rock-salt ZnO (Fm-3m) by evGW@r²SCAN → computed band gap 3.41 eV; vs measured: ZnO (P63mc): band gap = 3.3 eV (298 K)
BaMg₂S₃ (Immm, #71) by DFT-LDA → computed band gap 1.75 eV
Cd₅OSe₄ (I4̄m2, #119) by RS-DDH → computed band gap 1.21 eV
La₂Ti₄PdRh₃ (Amm2, #38) by HSE → computed band gap 0.00 eV
Pb₂O₃ (lead sesquioxide) (P2₁/c, #14), uniaxially strained by +3% along [100], zero transverse strain by HSE → computed band gap 1.93 eV
TiO2 (Pna21), +2% uniaxial strain along [010], other dimensions held by HISS → computed band gap 5.64 eV; vs measured: unstrained TiO2 (phase not stated): band gap = 3.2 eV (pure)
IrCuGa₄ (P4/mmm, #123) by HSE → computed band gap 0.00 eV
Ra₃SrO₄ (Cmmm, #65) by DD-RSH-CAM → computed band gap 4.38 eV
NaSc2BiO6 (R3) by revPBE0+SOC → computed band gap 4.26 eV
KRbLaSbSe4 (P2/m) by HSE → computed band gap 1.85 eV
Li5AgCu4 (Cmmm), -2.25% uniaxial strain along [100] by HSE12 → computed band gap 0.00 eV
Mo₃Cu (P2/m, #10), with the lattice vectors of Mo₃Ag by HSE12s → computed band gap 0.00 eV